Calculated properties

Formula & Functional & Log10 of the forward rate constant in s⁻¹ (200 °C, per site at unit coverages) & Log10 of the forward rate constant in s⁻¹ (300 °C, per site at unit coverages) & Log10 of the forward rate constant in s⁻¹ (400 °C, per site at unit coverages) & Log10 of the backward rate constant in s⁻¹ (300 °C, per site at unit coverages) \\
\hline
surface reaction CH$_{3}$(ads) + O(ads) → CH$_{2}$(ads) + OH(ads) on Ru(10$\bar{1}$5) & harmonic transition-state theory on RPBE//rev-vdW-DF2 & -4.3 & -1.4 & 0.7 & 2.0 \\